Calculated properties

am-HfO<sub>2</sub> with a surface OH concentration of 6.7 per nm², surface O atom (bonded to H and Hf, and to Ta of the adsorbate; 0.2 Å above the adsorbate-free surface's top heavy atom) beside the adsorbed product of the step O-H* + Ta(NtBu)(NEt2)3 → O-Ta(NtBu)(NEt2)2* + HNEt2, surface coverage 0.84 nm⁻²
functional: r2SCAN ΔSCF on r2SCAN+rVV10 geometries
remark: its lab check passed, but had no case like this; one small patch, and a learned potential made the glass; the product may have lower forms
core-level O 1s binding energy (from the vacuum level of the adsorbate-free surface, calibrated to one measured line): 536.42 eV
core-level O 1s binding-energy shift (relative to the substrate's own line): 2.07 eV
initial-state part of the O 1s shift (relative to the substrate's own line): 1.13 eV
final-state (screening) part of the O 1s shift (relative to the substrate's own line): 0.94 eV

the aqueous cleavage of the Si-Si bond of SiH(OSiH3)2-SiH3 (a cluster model of silicon's native oxide) by HF2⁻ with NH4⁺, 3 further explicit waters, etchant at 1 mol/L, its parts already together, associative path
functional: ωB97M-V/C-PCM//B3LYP-D4
remark: this method missed its lab check; B3LYP-D4 and ωB97M-V disagree, so the saddle may be misplaced
Gibbs energy barrier at 25 °C (largest rise from the reactants or any minimum reached first): 81.0 kJ/mol
log10 of the Eyring rate per bond in s⁻¹ (25 °C, 1 mol/L of preassociated etchant): -1.4

hydroxylated α-cristobalite SiO<sub>2</sub>(101) (single silanols, 4.9 OH/nm²), band of the Mo-O stretch of O bonded to Mo (the lower in wavenumber of 2 such; one mode per cell) at the reacting site after the step O-SiMe3* + MoO2Cl2 → O-MoO2Cl* + SiMe3Cl (earlier: SiMe3(NMe2) binds at O-H and loses NMe2 as HNMe2), 1.6 nm² supercell
functional: DFT-PBEsol
remark: such values missed their lab check in r2SCAN+rVV10; the product may have lower forms
harmonic wavenumber: 947 cm-1

reaction CH<sub>3</sub>OH* → CH<sub>2</sub>OH* + H* on Ru(10-15) precovered with 0.6 p-cymene per nm², 1.69 nm² cell, cymene: p-cymene
functional: r2SCAN+rVV10//rev-vdW-DF2
remark: the same calculation in rev-vdW-DF2 missed its lab check on clean surfaces' barriers; the search may have missed a lower arrangement of the layer
activation barrier from the adsorbed reactant: 0.32 eV
reverse activation barrier from the separately adsorbed products: 1.04 eV

GaN(10-10) (clean surface), surface N atom (bonded to 3 Ga, and to Al of the adsorbate; 0.1 Å above the adsorbate-free surface's top heavy atom) beside intact adsorbed AlEt3, surface coverage 1.01 nm⁻²
functional: r2SCAN ΔSCF on r2SCAN+rVV10 geometries
remark: its lab check passed, but had no case like this; at best metastable, as a reacted form is lower
core-level N 1s binding energy (from the vacuum level of the adsorbate-free surface, calibrated to one measured line): 402.03 eV
core-level N 1s binding-energy shift (relative to the substrate's own line): 0.24 eV
initial-state part of the N 1s shift (relative to the substrate's own line): 0.07 eV
final-state (screening) part of the N 1s shift (relative to the substrate's own line): 0.17 eV

Al<sub>4</sub>Sb<sub>3</sub>As (P-43m, No. 215), chromium on the aluminum site (CrAl), ordered alloy
functional: DFT-HSE06
remark: spin-orbit coupling matters here, and is left out; less sure for a partly filled d or f shell; this method missed its lab check
transition level above valence band (0/-1): 0.70 eV
transition level below conduction band (0/-1): 0.72 eV

anatase polymorph of TiO<sub>2</sub> with substitution of 1 Ti by W and 2 O by N in every 16 formula units, most stable configuration found, stress-free, Pm symmetry
functional: r2SCAN+rVV10
remark: not checked against measurements
mean bond length of Ti: 1.949 Å
effective coordination number of Ti: 5.9
mean bond length of W: 1.907 Å
effective coordination number of W: 5.1

interfacial diffusion of Re at the Ru(0001)/TiN(111) coincidence interface with Ti-terminated TiN, 16:13 heterointerface supercell, azimuthal angle 13.9°, misfit strain of 0.3% and 0.3% accommodated in TiN
functional: DFT-PBEsol
remark: the same calculation in r2SCAN missed its lab check; an idealized interface
migration barrier of the pair of substitutional Re and a vacancy on Ru sites (along [2-1-10]): 2.91 eV
migration barrier of the pair of substitutional Re and a vacancy on Ru sites (along [01-10]): 2.91 eV